Q: What does r2SCAN+rVV10 give for Rb3La2ErSe6 (rubidium lanthanum erbium selenide) (C2/m)?
A: The formation energy is -2.06 eV/atom.

Task: estimate the DFT (r2SCAN) result for the La-Ir-Pd-Cu compound La2IrPdCu (P4/nmm).
Answer: states at Fermi level with spin-orbit coupling 0.36 per eV per atom

Q: What does DFT (r2SCAN) give for ZnGa3Sn (P21/m)?
A: The field gradient Vzz (Zn) is 3.90 ×10²¹ V/m², the field gradient's asymmetry (Zn) is 0.57, the quadrupole coupling size (Zn) is 11.5 MHz, the highest NQR line (Zn) is 3.27 MHz, the field gradient Vzz (Sn) is -7.62 ×10²¹ V/m² and the field gradient's asymmetry (Sn) is 0.59.

Q: What does DFT (r2SCAN) give for the V-W-Pt compound VWPt4 (P4/mmm)?
A: The largest spin moment within a sphere is 1.36 μB.